crystal, space group, system, functional, remark, result
Ti-Ag compound Ti₂Ag, I4/mmm, "(001) slab, 12.1 Å thick", GGA-PBE, -, DOS within ~0.2 eV of EF 1.697 states/eV per atom
triniobium tin (Nb₃Sn), Pm3̄m, "(111) slab, 9.6 Å thick", GGA-PBE, "doubtful: the k-mesh, or the interpolation on it, may be too coarse", DOS within ~0.2 eV of EF 1.129 states/eV per atom
Ti₂NbCN₂, P3̄m1, -, optB88-vdW, -, DOS within ~0.2 eV of EF 0.377 states/eV per atom
gold (Au), -, "(111)-oriented slab, thickness t ≈ 9 Å", revPBE, doubtful, DOS within ~0.2 eV of EF 0.387 states/eV per atom
Co-Cu compound CoCu, P6̄m2, "(112̄0) slab, 4.9 Å thick", GGA-PBEsol, -, DOS within ~0.2 eV of EF 1.105 states/eV per atom; spin polarization P close to the Fermi level -70.52 %; maximum local spin moment 1.833 μB
PtNiTe2, R3m, -, GGA-PBE, -, DOS within ~0.2 eV of EF 0.528 states/eV per atom; mean Fermi speed 6.744 10⁵ m/s
Cu-Al compound CuAl₃, C2/m, "(010) slab, 8.4 Å thick", r²SCAN, doubtful, DOS within ~0.2 eV of EF 0.325 states/eV per atom
SnCuO2, P4mm, "sheet, 1 layer", r²SCAN+D3(BJ), -, DOS within ~0.2 eV of EF 0.211 states/eV per atom
MoTe2, P21/m, "sheet, 2 layers", r²SCAN+rVV10, "doubtful: the average over energy may be far from the value at the Fermi level itself, and can even change the other way", DOS within ~0.2 eV of EF 0.200 states/eV per atom
titanium iridium oxide TiIrO₄, -, "(100)-oriented slab, ~10 Å thick ({110} of the parent tetragonal lattice)", DFT-LDA, -, DOS within ~0.2 eV of EF 0.609 states/eV per atom
titanium monoboride (TiB), Pnma, "(001) slab, 9.1 Å thick", GGA-PBE, -, DOS within ~0.2 eV of EF 0.726 states/eV per atom
tin monophosphide (SnP), I4mm, "(110) slab, 10.8 Å thick", DFT-LDA, doubtful, DOS within ~0.2 eV of EF 0.496 states/eV per atom
Ni-Cu-Al compound NiCuAl, Imm2, "(110) slab, 10.5 Å thick", GGA-PBE, -, DOS within ~0.2 eV of EF 0.488 states/eV per atom
CV2, -, "(10-10) film, about 10 Å thick, with Nb for the outermost V", GGA-PBE, -, DOS within ~0.2 eV of EF 0.731 states/eV per atom; maximum local spin moment 0.000 μB
LiPd2Cu, Fm-3m, "(110) surface, 8.5 Å film", GGA-PBEsol, doubtful, DOS within ~0.2 eV of EF 0.548 states/eV per atom
Nb2CN, Imm2, "(100) surface, 6.0 Å film", GGA-PBEsol, "doubtful: the average over energy may be far from the value at the Fermi level itself, and can even change the other way", DOS within ~0.2 eV of EF 0.664 states/eV per atom
Hf-Ta compound HfTa₃, Cmmm, "(010) slab, 9.5 Å thick", DFT-LDA, -, DOS within ~0.2 eV of EF 1.552 states/eV per atom
Fe, Fm-3m, -, GGA-PBEsol, doubtful, DOS within ~0.2 eV of EF 1.603 states/eV per atom; mean Fermi speed 3.780 10⁵ m/s
NbSSe, P3̄m1, "two-dimensional (2D) nanosheet, layer count 2", GGA-PBEsol, -, DOS within ~0.2 eV of EF 0.854 states/eV per atom
ruthenium nickel germanide RuNiGe₂, P4/mmm, "(110) slab, 4.3 Å thick", GGA-PBE, -, DOS within ~0.2 eV of EF 0.650 states/eV per atom
AlB2-type MgB2, P6/mmm, "(11-20) surface, 10.6 Å film", DFT-LDA, -, DOS within ~0.2 eV of EF 0.300 states/eV per atom
tin molybdenum sulfide SnMoS₄, Cm, "two-dimensional (2D) nanosheet, layer number N = 1", DFT-LDA, -, DOS within ~0.2 eV of EF 0.327 states/eV per atom
(100) ordered W₀.₅Mo₀.₅Si₂ surface, Cmmm, 11.2 Å thick, DFT-LDA, -, DOS within ~0.2 eV of EF 0.424 states/eV per atom
Pb₃Si₂C, I4̄m2, -, RPBE, -, DOS within ~0.2 eV of EF 0.203 states/eV per atom